{"formula": "amorphous ternary oxide containing indium and zinc in a mole ratio of 1 to 3", "case": "Zn atom (bonded to 4 O; 2.47 Å from the defect) at interstitial H (charge +1; as a hydroxyl; nearest metals Zn at 2.3 Å, Zn at 2.3 Å, Zn at 2.5 Å, Zn at 2.5 Å and In at 2.6 Å)", "xc": "r²SCAN", "remark": "such values missed their lab check; a learned potential made the glass", "nuclear quadrupole coupling constant C_Q of ⁶⁷Zn [MHz]": 15.5, "asymmetry parameter of the nuclear quadrupole interaction": 0.81}
{"formula": "a-InGaZnO (In:Ga:Zn = 1:3:6)", "case": "Zn atom (bonded to 4 O at 1.93 to 1.97 Å), defect-free, quenched sample 3", "xc": "r2SCAN with semicore states", "remark": "such values missed their lab check; a learned potential made the glass", "nuclear quadrupole coupling constant C_Q of ⁶⁷Zn [MHz]": 13.9}